Computed values

| Formula | Case | Method | Au-N(ring) bond order (Wiberg) |
|---|---|---|---|
| [Au(CH₂N₅)₂]⁻(aq) | linear, singlet, ligand bound by 2 ring N; ligand, in any protonation state: 5-aminotetrazolate | ωB97M-V/SMD//B3LYP-D4 with no outer waters | 0.41 |